crystal	symmetry	system	method	remark	result
BeS (beryllium sulfide)	#186	electron carriers	r²SCAN+SOC	-	Seebeck coefficient (1e+18 cm⁻³ doping, 600 K) -567 μV K⁻¹; Seebeck coefficient (1e+19 cm⁻³ doping, 600 K) -370 μV K⁻¹; Seebeck coefficient (1e+20 cm⁻³ doping, 600 K) -177 μV K⁻¹; Seebeck coefficient (1e+21 cm⁻³ doping, 600 K) -53 μV K⁻¹
AuSb₂S₂	#11	mobile holes (h⁺)	r²SCAN+SOC	The undoped crystal's own electrons and holes change the coefficient by 10 μV/K or more up to 10²¹ per cm³ at 300 K, up to 10²¹ at 600 K and up to 10²¹ at 900 K, and the second set's often at heavier doping and lower temperature too. Those values hang on the overlap, and on giving electrons and holes the same relaxation time. r2SCAN can close a real gap. HSE06 gives these bands no gap	Seebeck coefficient (1e+18 cm⁻³ doping, 600 K) 4 μV K⁻¹; Seebeck coefficient (1e+19 cm⁻³ doping, 600 K) 4 μV K⁻¹; Seebeck coefficient (1e+20 cm⁻³ doping, 600 K) 4 μV K⁻¹
MgSb₄Te₇	#164	mobile holes (h⁺)	r²SCAN+SOC	The undoped crystal's own electrons and holes change the coefficient by 10 μV/K or more up to 10¹⁸ per cm³ at 300 K, up to 10¹⁹ at 600 K and up to 10²⁰ at 900 K, and the second set's often at heavier doping and lower temperature too. Those values, of which some even have their sign reversed, hang on the gap, and on giving electrons and holes the same relaxation time. r2SCAN can close a real gap. HSE06 gives these bands a gap of 0.12 eV	Seebeck coefficient (1e+18 cm⁻³ doping, 600 K) -1 μV K⁻¹; Seebeck coefficient (1e+19 cm⁻³ doping, 600 K) 117 μV K⁻¹; Seebeck coefficient (1e+21 cm⁻³ doping, 600 K) 58 μV K⁻¹
copper zinc indium selenide (CuZn₂InSe₄)	#121	mobile holes (h⁺)	HSE06+SOC	-	Seebeck coefficient (1e+18 cm⁻³ doping, 600 K) 619 μV K⁻¹; Seebeck coefficient (1e+19 cm⁻³ doping, 600 K) 422 μV K⁻¹; Seebeck coefficient (1e+20 cm⁻³ doping, 600 K) 238 μV K⁻¹; Seebeck coefficient (1e+21 cm⁻³ doping, 600 K) 105 μV K⁻¹